We ran GGA-PBE on InCu2LaO4 [C2/m] (biaxial ε_∥ = -1%, (001) plane) and found that its strain energy is 1.494 meV per atom and its half-trace of the in-plane stress tensor (compression negative) is -1.448 GPa.